compound & symmetry & case & theory & remark & result \\
\hline
RbCO3 & R-3c & -2.4% biaxial strain in the (11-20) plane & DFT (PBEsol) & doubtful: the average over energy may be far from the value at the Fermi level itself, and can even change the other way & density of states within about 0.2 eV of the Fermi level 1.097 states/eV per atom \\
CrMo$_2$VO$_6$ & R3 & at 8 GPa & hybrid DFT (HSE06) & - & density of states within about 0.2 eV of the Fermi level 0.265 states/eV per atom \\
Zn$_2$Mg$_2$Sr & I4/mmm & - & WC & - & density of states within about 0.2 eV of the Fermi level 0.609 states/eV per atom \\
Sc$_2$SbSe & R3m & on the lattice of Sc2SbTe & HISS & - & density of states within about 0.2 eV of the Fermi level 0.657 states/eV per atom; mean Fermi velocity 3.017 10⁵ m/s \\
Au3Ag2In & P-6m2 & +0.75% shear strain between [11-20] and [0001] & WC & - & density of states within about 0.2 eV of the Fermi level 0.280 states/eV per atom; energy relative to the unstrained cell 0.089 meV/atom; shear stress 0.220 GPa \\
Ir$_2$BaB$_2$ & Fddd & - & DFT (PBEsol) & - & density of states within about 0.2 eV of the Fermi level 0.222 states/eV per atom; shear modulus (Hill average) 71.88 GPa; Young's modulus (Hill average) 188.7 GPa; Poisson's ratio (Hill average) 0.313; longitudinal speed of sound in a polycrystal 4.799 km/s; transverse speed of sound in a polycrystal 2.505 km/s \\
CoPdO$_2$ delafossite & - & at 7.5 GPa & TM & - & density of states within about 0.2 eV of the Fermi level 0.123 states/eV per atom \\
Ag$_4$Rh & I4/m & -2.4% uniaxial strain along [001] & MS0 & - & density of states within about 0.2 eV of the Fermi level 0.483 states/eV per atom; energy relative to the unstrained cell 1.978 meV/atom; uniaxial stress, positive in tension -1.498 GPa \\